First-principles data

## clean (0001) surface of ruthenium in comparison with amorphous HfO2 bearing 6.7 OH per square nanometer, initial uptake of HfCl4 after the inhibitor trimethylamine (100 Pa; a layer with a one-molecule gap in each cell wherever it stays), precursor at 10 Pa
transition-state theory on rev-vdW-DF2//r2SCAN+rVV10 (no better than guessing on published processes) results
remark: this method missed its lab check on sticking probabilities; first steps on ideal surfaces, not a film's selectivity; one patch of a glass that a learned potential made; this approach missed its lab check on selectivity; uptake on HfO2 may be too high; uptake on Ru(0001) may be too high
log10 of the relative uptake rate on Ru(0001) versus HfO2 at 150 °C: 0.0
log10 of the relative uptake rate on Ru(0001) versus HfO2 at 250 °C: 0.0